{"formula": "Ba2MoO5", "sg": "P4mm", "xc": "hybrid DFT (HSE06)", "calculated band gap [eV]": 4.0}
{"formula": "elpasolite-type Cs2AgInF6", "xc": "hybrid DFT (HSE06)", "calculated band gap [eV]": 4.1}
{"formula": "ScRhO3", "sg": "R3c, #161", "xc": "hybrid DFT (HSE06)", "calculated band gap [eV]": 3.0}
{"formula": "HfZrO4", "sg": "P21/c", "xc": "GW (G0W0 from r²SCAN)", "calculated band gap [eV]": 6.0}